Computed values

Compound  System  Method  Length of the new Ge-Ge bond in the product [Å]
Ge(001)-2x1:H  reaction GeCl4(g) + H* → GeCl3* + HCl(g) (exchange with a surface group; the two bonds swap partners) at a surface Ge atom, 2.56 nm² surface cell  r2SCAN+rVV10  2.44